Calculated properties

Compound; Space group; System; Method; Remark; Result; measured
yttrium niobate; I4₁/amd; -; HSE06+BSE; -; "binding energy Eb of the lowest-energy direct exciton 0.831 eV; refractive index at 589 nm including excitonic effects 2.058"; -
Ga3VO7; R3m; +1% biaxial strain in the (11-20) plane; HSE06+BSE; -; "binding energy Eb of the lowest-energy direct exciton 1.627 eV; photon energy of the first optically allowed exciton resonance 3.766 eV; refractive index at 589 nm including excitonic effects 2.056"; -
β-cristobalite silica; I4̄2d; +2% uniaxial strain along [100]; HSE06+BSE; -; "binding energy Eb of the lowest-energy direct exciton 1.328 eV; refractive index at 589 nm including excitonic effects 1.512"; "unstrained SiO2 (quartz, P3121): refractive index 1.544 (optical frequencies); unstrained SiO2 (α-quartz, P3121): exciton binding energy 0.6 eV (single crystal, approximate, absorption edge minus first exciton peak)"
YScV2O8; I-4m2; -; HSE06+BSE; -; "binding energy Eb of the lowest-energy direct exciton 0.812 eV; refractive index at 589 nm including excitonic effects 2.234"; -
ScAlN2; P3m1; -; HSE06+BSE; -; "binding energy Eb of the lowest-energy direct exciton 0.325 eV; photon energy of the first optically allowed exciton resonance 4.112 eV; refractive index at 589 nm including excitonic effects 2.526"; -
lead chloride; P2₁/m; +0.5% biaxial strain in the (100) plane; HSE06+BSE; -; "binding energy Eb of the lowest-energy direct exciton 0.596 eV; refractive index at 589 nm including excitonic effects 2.374"; unstrained PbCl2 (cotunnite, Pnma): refractive index 2.217 (at 589 nm, natural mineral)
YLuPBiO₈; I4̄m2; -; HSE06+BSE; doubtful; "binding energy Eb of the lowest-energy direct exciton 0.724 eV; photon energy of the first optically allowed exciton resonance 2.329 eV"; -
Rb₂AgInF₆; Fm3̄m; -; HSE06+BSE; -; binding energy Eb of the lowest-energy direct exciton 1.731 eV; -